Simulation summary

With r²SCAN+rVV10, we obtain for t-phase Hf0.75Zr0.25O2 (space group P42/nmc) with 6.25 cation% Ge (zero external stress, random alloy modelled by one Hf23Zr7Ge2O64 SQS) (remark: not checked against measurements; the tetragonal cell is distorted, and is tetragonal only on average; the cell is held, and may deform if free) an ε∞ (mean) of 4.77.

With r2SCAN meta-GGA, we obtain for monoclinic (P21/c) HfO2 with Ca on 6.25% of the cation sites and W on 6.25% of the cation sites (stress-free, one quasi-random Hf28Ca2W2O64 cell) (remark: not checked against measurements) an ε∞ (mean) of 4.65.

With HSE06 hybrid DFT, we obtain for oxygen-deficient, aluminum-doped ZrO2 in the polar Pca21 structure (compensating vacancies on 1.56% of O sites, dopants on 6.25% of cation sites and filling adjacent cation layers one by one along the c axis) (variable-cell relaxation to zero stress, Zr30Al2O63 supercell) (remark: not checked against measurements) an ε∞ (mean) of 4.57.

With DFT-LDA, we obtain for Pca2₁ Hf0.75Zr0.25O2 with 3.12% Ti on the cation sites (zero external stress, random alloy modelled by one Hf23Zr8TiO64 SQS) (remark: not checked against measurements) an ε∞ (mean) of 5.33.

Calculations on Ca-substituted polar orthorhombic Hf0.75Zr0.25O2 with Ca on 3.12% of cation sites and 1.56% of the O sites vacant to compensate it (zero external stress, random alloy modelled by one Hf23Zr8CaO63 SQS) with r2SCAN meta-GGA (remark: not checked against measurements) yield an ε∞ (mean) of 4.73.

With HSE06 hybrid DFT, we obtain for polar o-ZrO2 co-doped with cation-site Y (3.12%) and anion-site Cl (1.56%) (zero external stress, random alloy modelled by one Zr31YO63Cl SQS) (remark: not checked against measurements) an ε∞ (mean) of 4.68.

With r²SCAN+rVV10, we obtain for Zn+Mo co-substituted ZrO2 with the tetragonal P42/nmc structure (cation-site fractions: 6.25% Zn, 6.25% Mo) (zero external stress, random alloy modelled by one Zr28Zn2Mo2O64 SQS) (remark: not checked against measurements; the tetragonal cell is distorted, and is tetragonal only on average; the cell is held, and may deform if free) an ε∞ (mean) of 5.15.

With DFT-LDA, we obtain for tetragonal (P42/nmc) Hf0.5Zr0.5O2 with uncompensated vacancies on 3.12% of the O sites (clamped to the polar phase's (001) plane at -2% biaxial strain, in its own lowest orientation, one quasi-random Hf16Zr16O62 cell) (remark: not checked against measurements) an ε∞ (mean) of 6.00.